{"formula": "Ge dangling bond (backed by two Si and one Ge) with added OH near the interface of SiO2 on relaxed Si0.5Ge0.5(001)", "case": "0.9 Å deep in Si₀.₅Ge₀.₅, measured from interface 1", "xc": "hybrid DFT (HSE06)", "remark": "one site in one model; the site was built around H, so may be tight; a lower structure may be missing; not checked against measurements", "passivation reaction energy (negative if exothermic) exchanging atoms with O2 molecules and H2 molecules (Fermi level at mid-gap of Si0.5Ge0.5) [eV]": -3.32, "passivation reaction energy (negative if exothermic) from H2O, releasing 1/2 H2 (Fermi level at mid-gap of Si0.5Ge0.5) [eV]": -0.70}
{"formula": "Ge(111), with one H on each top Ge atom", "case": "band of the bend of GeH bonded to three Ge (8 modes per cell) at the reacting site after the step Ge-H* + SiMe3(NMe2) → Ge-SiMe3* + HNMe2, 1.2 nm² cell", "xc": "rev-vdW-DF2", "remark": "the product may have lower forms", "harmonic wavenumber (intensity-weighted mean) [cm-1]": 559}